Relaxed structures from a DFT study of an O vacancy near the interface of amorphous Al2O3 on β-Ga2O3(-201)

They can include metastable forms and reference structures, such as a clean host or a free molecule. Learned potentials proposed many of the starting structures, and made any amorphous part.

A periodic cell (Al96Ga120O323), relaxed in HSE06:
539
Lattice="10.9108 10.5813 0 -10.2616 10.5813 0 0 0 25.3893" pbc="T T T"
Al 0.461 9.94 0.025
Al 0.785 20.52 0.026
Ga -4.619 8.688 0.112
Ga 5.968 8.688 0.113
Ga 3.67 6.663 0.214
Ga 3.994 17.244 0.215
Ga -0.714 2.257 0.351
Ga 1.682 4.24 0.435
Ga -2.429 10.73 0.421
Ga 8.157 10.73 0.422
Ga -0.389 12.839 0.35
Ga 2.007 14.822 0.436
O 3.369 4.859 0.816
O -5.144 6.948 0.772
O 5.443 6.947 0.771
O 3.694 15.441 0.818
O -2.984 9.082 1.025
O 7.604 9.081 1.025
O 0.983 2.673 1.076
O 0.394 5.52 1.068
O -5.826 9.955 1.106
O 4.761 9.957 1.105
O 1.308 13.255 1.077
O 0.719 16.1 1.071
O -2.198 6.137 1.167
O -0.669 11.052 1.174
O 9.917 11.05 1.174
O -6.381 12.492 1.24
O 4.205 12.493 1.24
O -4.057 14.599 1.159
O 6.528 14.6 1.16
O -1.873 16.718 1.17
O 2.61 7.694 1.293
O -0.101 8.496 1.317
O -8.742 10.428 1.321
O 1.844 10.43 1.32
O -3.612 12.016 1.264
O 6.974 12.017 1.263
O 2.934 18.274 1.295
O 0.224 19.076 1.32
O -1.773 3.387 1.417
O -1.445 13.968 1.421
Ga -4.139 5.892 2.012
Ga -3.813 16.474 2.011
Ga -5.927 14.347 2.079
Ga 4.659 14.347 2.081
Ga 1.035 7.194 2.248
Ga -1.9 8.031 2.183
Ga -7.373 9.28 2.163
Ga 3.213 9.281 2.162
Ga -8.191 12.187 2.23
Ga 2.396 12.187 2.23
Ga -1.576 18.613 2.185
Ga 1.361 17.774 2.252
Ga -5.196 11.377 2.414
Ga 5.39 11.378 2.415
Ga -1.212 4.95 2.478
Ga -2.994 13.484 2.478
Ga 7.591 13.484 2.479
Ga -0.886 15.531 2.481
Ga 0.254 10.113 2.626
Ga 0.579 20.693 2.628
O 4.931 5.318 3.112
O -3.475 7.37 3.143
O 7.111 7.37 3.143
O 5.255 15.9 3.114
O 2.756 3.218 3.154
O 3.08 13.8 3.155
O -0.696 6.719 3.263
O -6.949 10.972 3.3
O 3.637 10.972 3.299
O -4.76 13.109 3.334
O 5.826 13.11 3.335
O -0.371 17.299 3.268
O -2.923 4.64 3.362
O 2.07 6.034 3.43
O -6.301 8.19 3.423
O 4.286 8.191 3.418
O 1.48 8.837 3.413
O -1.337 9.458 3.446
O 9.249 9.459 3.448
O -2.598 15.221 3.364
O 2.395 16.615 3.435
O 1.805 19.418 3.417
O 0.617 1.084 3.479
O -4.135 10.259 3.513
O 6.452 10.259 3.511
O 0.941 11.666 3.479
O -0.069 3.932 3.57
O -1.942 12.352 3.605
O 8.645 12.35 3.603
O 0.257 14.514 3.576
Ga 3.781 6.501 3.952
Ga -4.602 8.54 4.014
Ga 5.984 8.541 4.014
Ga 4.106 17.08 3.958
Ga 1.654 4.362 4.065
Ga 1.981 14.942 4.072
Ga -0.583 2.269 4.152
Ga -2.473 10.688 4.157
Ga 8.113 10.689 4.161
Ga -0.258 12.851 4.152
Ga -0.827 6.88 5.136
Ga -0.5 17.459 5.141
Ga -3.022 4.765 5.211
Ga -7.065 11.1 5.158
Ga 3.524 11.101 5.158
Ga -4.879 13.227 5.192
Ga 5.708 13.226 5.196
Ga -2.697 15.348 5.212
Ga 1.385 8.954 5.253
Ga 1.711 19.533 5.257
O -1.318 5.206 5.725
O 0.854 7.278 5.739
O 3.072 9.431 5.746
O -5.365 11.54 5.718
O 5.224 11.539 5.715
O -0.994 15.785 5.734
O 1.181 17.857 5.746
O -7.514 9.431 5.755
O -3.186 13.663 5.755
O 7.403 13.661 5.751
O 1.5 4.485 5.932
O 3.674 6.603 5.861
O -4.716 8.707 5.901
O 5.871 8.707 5.899
O 1.826 15.065 5.938
O 4 17.183 5.867
O -0.712 2.387 6.001
O -4.168 5.957 5.957
O -1.969 8.052 5.959
O 0.214 10.163 5.995
O -2.571 10.837 6
O 8.017 10.836 6.002
O -8.196 12.289 5.973
O 2.394 12.291 5.974
O -0.387 12.968 6.002
O -6.027 14.415 5.954
O 4.558 14.417 5.952
O -3.842 16.542 5.956
O -1.641 18.631 5.965
O 0.541 20.741 6.001
Ga 4.854 5.389 6.938
Ga -6.481 8.35 6.946
Ga 4.103 8.356 6.943
Ga 5.183 15.961 6.948
Ga 0.506 1.134 6.993
Ga 2.676 3.254 6.969
Ga -0.298 4.144 6.99
Ga 1.902 6.234 6.957
Ga -3.527 7.486 6.963
Ga 7.058 7.491 6.964
Ga -1.348 9.586 6.991
Ga 9.237 9.588 6.997
Ga -4.327 10.482 6.974
Ga 6.259 10.485 6.98
Ga 0.835 11.714 6.991
Ga -2.152 12.607 7.016
Ga 8.433 12.61 7.021
Ga 3.011 13.831 6.978
Ga 0.031 14.721 6.994
Ga 2.231 16.811 6.962
O 2.526 7.785 7.948
O 0.915 2.904 7.995
O -1.858 3.579 8.01
O 3.107 5.028 7.985
O 0.348 5.664 7.997
O -5.305 7.128 7.978
O 5.28 7.133 7.976
O -3.125 9.235 7.996
O 7.462 9.231 8
O -5.865 9.896 7.983
O 4.714 9.898 7.974
O -0.948 11.36 8.011
O 9.643 11.361 8.015
O -3.72 12.033 8.002
O 6.869 12.032 8.002
O 1.245 13.483 7.997
O -1.532 14.152 8.02
O 3.434 15.607 7.992
O 0.675 16.241 8.005
O 2.855 18.363 7.956
O -2.495 6.423 8.22
O -0.312 8.524 8.228
O -8.713 10.644 8.229
O 1.873 10.643 8.221
O -6.547 12.771 8.205
O 4.053 12.77 8.213
O -4.364 14.914 8.208
O 6.223 14.901 8.217
O -2.171 17.004 8.226
O 0.016 19.102 8.232
Ga -3.008 4.765 8.815
Ga -0.803 6.848 8.801
Ga 1.387 8.961 8.78
Ga -7.018 11.087 8.768
Ga 3.567 11.089 8.773
Ga -4.869 13.243 8.755
Ga 5.73 13.229 8.798
Ga -2.682 15.345 8.81
Ga -0.478 17.428 8.8
Ga 1.713 19.54 8.78
Ga -5.4 7.246 9.846
Ga 5.18 7.259 9.843
Ga 0.789 3.04 9.855
Ga 2.983 5.155 9.854
Ga -3.215 9.35 9.859
Ga 7.36 9.357 9.866
Ga -1.049 11.472 9.867
Ga 9.532 11.484 9.874
Ga 1.126 13.614 9.858
Ga 3.318 15.725 9.864
O 0.324 1.349 10.407
O 2.491 3.47 10.392
O 4.678 5.591 10.421
O -3.713 7.681 10.415
O 6.874 7.673 10.423
O -1.539 9.803 10.427
O 9.054 9.797 10.419
O 0.64 11.931 10.397
O 2.824 14.044 10.399
O 5.009 16.163 10.427
O -0.363 4.231 10.639
O -6.546 8.435 10.645
O 4.018 8.436 10.626
O 1.268 9.082 10.638
O 6.2 10.562 10.623
O -7.101 11.214 10.633
O 3.454 11.214 10.631
O 8.376 12.684 10.646
O -4.98 13.369 10.623
O 1.605 19.66 10.642
O -3.106 4.89 10.679
O 1.838 6.334 10.672
O -0.904 6.983 10.664
O -4.332 10.573 10.675
O -2.224 12.635 10.688
O 5.628 13.347 10.66
O -0.039 14.789 10.657
O -2.782 15.444 10.681
O 2.173 16.904 10.692
O -0.578 17.552 10.669
Ga -5.914 9.974 11.649
Ga 4.643 9.986 11.63
Ga -8.894 10.852 11.633
Ga 6.81 12.108 11.65
Ga -3.831 12.172 11.61
Ga -1.917 3.658 11.663
Ga 0.264 5.761 11.689
Ga -2.689 6.651 11.733
Ga 2.464 7.871 11.667
Ga -0.488 8.726 11.687
Ga 1.658 10.857 11.652
Ga -6.739 13.003 11.651
Ga 3.853 12.991 11.673
Ga -1.582 14.213 11.683
Ga -4.568 15.129 11.7
Ga 6.028 15.118 11.72
Ga 0.597 16.326 11.699
Ga -2.358 17.204 11.715
Ga 2.804 18.444 11.679
Ga -0.163 19.307 11.675
O 0.091 10.298 12.619
O -8.265 12.39 12.632
O 2.294 12.391 12.626
O -6.135 14.545 12.644
O 0.451 20.869 12.623
O -4.26 6.085 12.694
O -2.064 8.201 12.652
O -7.692 9.614 12.673
O 2.876 9.607 12.673
O -5.482 11.774 12.715
O 5.056 11.755 12.72
O -3.351 13.842 12.732
O 7.258 13.884 12.742
O 4.445 14.549 12.652
O -3.933 16.644 12.701
O -1.731 18.754 12.66
O -0.865 2.577 12.834
O -1.459 5.42 12.778
O 0.697 7.529 12.793
O 5.689 8.91 12.835
O 7.851 11.026 12.841
O -1.143 15.982 12.777
O 1.018 18.114 12.794
O 1.306 4.671 12.852
O 3.475 6.841 12.949
O -4.814 8.983 12.852
O -0.622 13.07 12.851
O 1.608 15.224 12.871
O 3.825 17.437 12.964
Ga -1.28 11.361 13.297
Ga 0.827 2.997 13.393
Ga 7.372 9.352 13.417
Ga -3.092 9.575 13.359
Ga 9.548 11.481 13.351
Ga 1.079 13.53 13.384
Ga 2.969 5.151 13.457
Ga -5.372 7.335 13.457
Ga 5.169 7.273 13.467
Ga 3.284 15.736 13.456
Al -7.791 9.731 14.443
Al 2.801 9.726 14.442
Al -5.578 11.784 14.528
Al 4.997 11.789 14.525
Al -3.362 13.949 14.54
Al 7.218 13.96 14.541
Al -1.437 5.492 14.602
Al 0.569 7.64 14.607
Al -1.113 16.076 14.602
Al 0.888 18.227 14.609
O 4.458 10.147 14.939
O -6.137 10.154 14.931
O -3.929 12.308 14.956
O 6.626 12.338 14.998
O -2.032 3.871 15.074
O 0.2 5.971 15.117
O -8.962 10.827 15.143
O -1.713 14.459 15.064
O 0.517 16.561 15.118
O 0.749 2.906 15.218
O 2.172 8.231 15.162
O -3.306 9.505 15.247
O 1.633 10.818 15.15
O -1.181 11.561 15.178
O 9.416 11.561 15.187
O 1.055 13.479 15.213
O -4.582 15.095 15.21
O 5.997 15.108 15.211
O 2.487 18.822 15.162
O 2.889 5.037 15.263
O -2.56 6.668 15.322
O -5.231 7.384 15.306
O 5.352 7.367 15.31
O 7.271 9.49 15.257
O 3.203 15.624 15.264
O -2.24 17.257 15.316
O -0.589 8.753 15.402
O -6.717 12.884 15.361
O 3.855 12.886 15.364
O -0.274 19.34 15.404
Al -4.146 6.072 15.911
Al -3.816 16.643 15.914
Al -8.398 12.29 16.008
Al 2.18 12.291 16.006
Al -4.998 9.062 16.147
Al -0.073 10.363 16.146
Al -2.928 11.243 16.113
Al 7.635 11.257 16.116
Al -6.195 14.476 16.108
Al 4.387 14.48 16.103
Al -0.937 2.73 16.212
Al 5.571 9.053 16.167
Al 10.501 10.358 16.177
Al -0.617 13.296 16.191
Al 1.371 5.159 16.45
Al -2.126 8.302 16.413
Al 8.46 8.299 16.431
Al 1.693 15.741 16.448
Al 2.341 8.314 16.967
O -4.622 10.719 17.044
O -2.294 12.85 17.045
Al 2.668 18.898 16.967
O 0.112 1.373 17.122
O 5.968 10.709 17.057
O 0.435 11.95 17.116
O 8.299 12.843 17.059
O -0.09 4.169 17.183
O -6.633 9.05 17.248
O -1.863 10.208 17.249
O 8.721 10.21 17.239
O 0.231 14.751 17.176
O 1.508 6.786 17.347
O -3.828 8.09 17.335
O 6.755 8.085 17.341
O 3.953 9.046 17.254
O 1.829 17.372 17.346
O 2.667 4.185 17.431
O -3.664 5.255 17.391
O 1.04 9.455 17.45
O 2.988 14.77 17.433
O -3.332 15.834 17.392
O -7.655 11.613 17.544
O 2.927 11.611 17.545
O 1.367 20.044 17.452
O -1.276 7.196 17.702
O -5.163 14.103 17.67
O 5.421 14.101 17.669
O -0.953 17.776 17.707
Al -6.165 10.715 17.906
Al 4.417 10.719 17.911
Al -3.282 13.984 18.08
Al 7.299 13.989 18.079
Al -9.181 11.01 18.283
Al 1.398 11.003 18.279
Al -2.384 5.953 18.352
Al -2.055 16.528 18.36
Al 3.818 4.119 18.731
Al 0.323 7.424 18.684
Al 4.142 14.7 18.729
Al 0.652 17.999 18.69
Al -2.471 11.11 18.82
Al 8.113 11.119 18.821
Al -0.371 4.111 18.913
Al -0.045 14.685 18.905
O -2.122 4.263 18.965
O -1.796 14.839 18.969
Al -3.958 8.272 19.107
Al 6.629 8.271 19.113
O -3.634 12.495 19.161
O 6.949 12.499 19.163
O 0.113 5.748 19.555
O 2.108 7.91 19.625
O 0.436 16.325 19.555
O 2.431 18.489 19.625
O 4.171 5.564 19.671
O -3.108 6.806 19.718
O -5.663 8.34 19.709
O 4.925 8.34 19.712
O -3.045 9.63 19.712
O 7.545 9.631 19.707
O -5.894 11.022 19.658
O 4.691 11.023 19.661
O 4.496 16.144 19.671
O -2.783 17.386 19.721
O 0.453 2.878 19.861
O -0.283 8.585 19.922
O -1.132 11.266 19.902
O 9.457 11.267 19.898
O 0.778 13.457 19.86
O 0.043 19.166 19.921
O -9.104 10.761 19.953
O 1.479 10.759 19.95
O -6.781 13.52 20.001
O 3.806 13.521 20.001
Al 3.609 7.179 20.12
Al 3.934 17.759 20.118
Al -5.045 12.644 20.274
Al 5.538 12.647 20.276
Al 1.93 3.068 20.817
Al 1.23 9.108 20.838
Al -6.174 9.712 20.789
Al 4.411 9.713 20.791
Al 2.255 13.647 20.816
Al 1.555 19.69 20.839
Al -0.068 1.276 20.904
Al -1.529 9.603 20.866
Al 9.058 9.604 20.865
Al 0.256 11.856 20.902
O -4.459 14.297 20.973
O 6.128 14.298 20.976
Al 5.025 5.297 21.344
Al 0.319 5.818 21.302
Al 5.349 15.878 21.345
Al 0.643 16.395 21.303
Al -2.604 6.493 21.39
Al -2.278 17.074 21.394
O 1.659 4.657 21.668
O 1.983 15.236 21.668
O -1.353 5.233 21.835
O -6.496 6.863 21.802
O 4.09 6.863 21.803
O -7.674 9.427 21.761
O 2.912 9.428 21.762
O -1.029 15.814 21.838
O -1.94 8.026 21.919
O 0.011 10.239 21.919
O -1.616 18.608 21.919
O 0.335 20.821 21.918
O 1.561 1.827 21.955
O 0.901 7.314 22.003
O -4.858 12.052 21.971
O 5.727 12.053 21.973
O 1.886 12.407 21.954
O 1.224 17.893 22.002
O -4.181 6.24 22.074
O 6.404 6.239 22.075
O -5.052 9.32 22.083
O 5.535 9.32 22.084
O -1.1 2.207 22.245
O -0.775 12.787 22.245
O -2.445 10.531 22.335
O 8.142 10.533 22.333
Al -4.107 10.646 22.749
Al 6.48 10.647 22.75
O 4.282 4.407 22.767
Al -5.106 7.646 22.82
Al 5.48 7.646 22.821
Al -4.662 13.711 22.76
Al 5.925 13.713 22.762
O 4.608 14.989 22.769
Al -1.704 3.734 22.903
Al -1.38 14.314 22.904
Al 2.641 4.76 23.166
Al -1 11.223 23.215
Al 9.585 11.223 23.215
Al 2.965 15.34 23.166
O -3.401 3.692 23.494
O -3.078 14.272 23.493
Al -7.486 9.409 23.551
Al 3.101 9.41 23.552
Al 1.728 1.72 23.676
Al 0.973 7.37 23.731
Al -1.964 8.302 23.663
Al 2.053 12.302 23.676
Al 1.297 17.95 23.731
Al -1.639 18.883 23.664
O -3.672 7.973 23.983
O 6.914 7.972 23.983
O 2.048 3.41 24.146
O -7.217 11.112 24.1
O 3.37 11.113 24.101
O 2.372 13.991 24.147
O 2.19 6.133 24.214
O -0.727 7.046 24.24
O -6.323 8.159 24.184
O 4.263 8.159 24.184
O 2.514 16.713 24.214
O -0.403 17.626 24.242
O 1.525 8.949 24.263
O 1.849 19.529 24.262
O 0.233 1.026 24.361
O -0.849 4.153 24.413
O -1.171 9.727 24.406
O 9.416 9.727 24.406
O 0.558 11.608 24.361
O -4.998 12.994 24.406
O 5.59 12.995 24.408
O -0.527 14.733 24.415
O -4.403 10.496 24.501
O 6.185 10.497 24.502
O -2.006 12.253 24.686
O 8.581 12.251 24.686
Al -5.781 11.55 25.144
Al 4.806 11.551 25.145
Al -3.451 13.453 25.145
Al 7.137 13.454 25.148
Al -1.007 5.664 25.298
Al -0.683 16.244 25.3
